First-principles data

N on O's site in amorphous InGaZnO4 of low density (4.75 g/cm³) (mean over sites) was studied in DD-PBE0 (remark: a learned potential made the glass; not checked against measurements, and a related check on crystals missed), where its transition level below conduction band (+1/-1) equals 1.60 eV and its transition level above valence band (+1/-1) equals 2.55 eV.